Calculated properties

Compound & Symmetry & System & Theory & Distance from the Ba atom to its nearest neighbour, As (charge +1) [Å] & Displacement of the Ba atom from the lattice site (charge +1) [Å] & Distance from the Ba atom to its nearest neighbour, As (charge 0) [Å] & Displacement of the Ba atom from the lattice site (charge 0) [Å] \\
\hline
zinc-blende InAs & F-43m & Ba on In's site & HSE & 3.02 & 1.35 & 2.97 & 1.17 \\